Simulation summary

ScCrRh6 (space group P4/mmm) was studied in r2SCAN with spin–orbit coupling, where its orbital moments (spins along c, Cr) equals 0.009 μB and its orbital moments (spins along a, Cr) equals 0.011 μB.

Within r2SCAN with spin–orbit coupling, Ti6FeZn (space group I4/mmm) is found to have an orbital moments (spins along c, Fe) of 0.031 μB and an orbital moments (spins along a, Fe) of 0.028 μB.

RbMo(SO4)2 (space group P-3) was studied in r2SCAN with spin–orbit coupling, where its orbital moments (spins along c, Mo) equals -0.065 μB and its orbital moments (spins along a, Mo) equals -0.070 μB.

Within r2SCAN with spin–orbit coupling, Hf3Mn2Ga6 (space group Pmmn) is found to have an orbital moments (spins along c, Mn) of 0.003 μB and an orbital moments (spins along a, Mn) of 0.017 μB.

Mn2Pd8Pt (space group C2/m) was studied in r2SCAN with spin–orbit coupling, where its orbital moments (spins along [0.09 0 1], Mn) equals 0.018 μB and its orbital moments (spins along b, Mn) equals 0.017 μB.

Fe2Pt3Ag (space group P4/mmm) was studied in r2SCAN with spin–orbit coupling, where its orbital moments (spins along c, Fe) equals 0.063 μB and its orbital moments (spins along a, Fe) equals 0.056 μB.

Ti5TaFe6 (space group Cmmm) was studied in r2SCAN with spin–orbit coupling, where its orbital moments (spins along c, Ta) equals -0.011 μB and its orbital moments (spins along b, Ta) equals -0.010 μB.

Within r2SCAN with spin–orbit coupling, Mn2Rh9Zn (space group P4/mmm) is found to have an orbital moments (spins along c, Mn) of 0.026 μB and an orbital moments (spins along a, Mn) of 0.025 μB.

Within r2SCAN with spin–orbit coupling, FeNi2Pd8 (space group C2/m) is found to have an orbital moments (spins along b, Fe) of 0.061 μB, an orbital moments (spins along b, Ni) of 0.078 μB, an orbital moments (spins along [−0.05 0 1], Fe) of 0.063 μB and an orbital moments (spins along [−0.05 0 1], Ni) of 0.081 μB.

Ba2MnTiO6 (space group Fm-3m) was studied in r2SCAN with spin–orbit coupling, where its orbital moments (spins along [1 1 −1], Mn) equals -0.013 μB and its orbital moments (spins along [1 −1 0], Mn) equals -0.014 μB.

Within r2SCAN with spin–orbit coupling, MnCo5 (space group Cmmm) is found to have an orbital moments (spins along b, Mn) of 0.019 μB and an orbital moments (spins along c, Mn) of 0.016 μB.

Within r2SCAN with spin–orbit coupling, ScCo2In (space group Pmma) is found to have an orbital moments (spins along a, Sc) of -0.012 μB and an orbital moments (spins along b, Sc) of -0.021 μB.

Within r2SCAN with spin–orbit coupling, TiCrSi (space group P4/nmm) is found to have an orbital moments (spins along c, Cr) of -0.011 μB and an orbital moments (spins along a, Cr) of -0.011 μB.

NiCo4S8 (space group F-43m) was studied in r2SCAN with spin–orbit coupling, where its orbital moments (spins along [1 −1 1], Ni) equals 0.049 μB and its orbital moments (spins along [110], Ni) equals 0.049 μB.

Ti2Fe2Rh2InGa (space group P-4m2) was studied in r2SCAN with spin–orbit coupling, where its orbital moments (spins along c, Rh) equals 0.014 μB and its orbital moments (spins along a, Fe) equals 0.056 μB.

MnNi9Sn2 (space group P4/mmm) was studied in r2SCAN with spin–orbit coupling, where its orbital moments (spins along c, Mn) equals 0.014 μB and its orbital moments (spins along a, Mn) equals 0.016 μB.

Within r2SCAN with spin–orbit coupling, Cr2MnFe (space group Pmmm) is found to have an orbital moments (spins along c, Mn) of 0.014 μB and an orbital moments (spins along a, Mn) of 0.011 μB.

Ni2PdCu (space group P4/mmm) was studied in r2SCAN with spin–orbit coupling, where its orbital moments (spins along c, Pd) equals 0.019 μB and its orbital moments (spins along a, Pd) equals 0.017 μB.

Within r2SCAN with spin–orbit coupling, LaMn4Al8 (space group I4/mmm) is found to have an orbital moments (spins along c, Mn) of 0.020 μB and an orbital moments (spins along a, Mn) of 0.013 μB.

VMnNi14 (space group P4/mmm) was studied in r2SCAN with spin–orbit coupling, where its orbital moments (spins along c, Mn) equals 0.015 μB and its orbital moments (spins along a, Mn) equals 0.016 μB.

D019 Fe3Ga was studied in r2SCAN with spin–orbit coupling, where its orbital moments (spins along c, Fe) equals 0.052 μB and its orbital moments (spins along a, Fe) equals 0.054 μB.

Within r2SCAN with spin–orbit coupling, Na2Co2MnO6 (space group C2/m) is found to have an orbital moments (spins along [0.97 0 1], Co) of 0.003 μB, an orbital moments (spins along [0.97 0 1], Mn) of -0.013 μB, an orbital moments (spins along [1 0 −0.63], Co) of 0.000 μB and an orbital moments (spins along [1 0 −0.63], Mn) of -0.012 μB.

Within r2SCAN with spin–orbit coupling, Mn6RhPt (space group P4/mmm) is found to have an orbital moments (spins along c, Rh) of 0.003 μB.

Ta4FeZn (space group P4/mcc) was studied in r2SCAN with spin–orbit coupling, where its orbital moments (spins along c, Ta) equals -0.008 μB and its orbital moments (spins along a, Ta) equals 0.009 μB.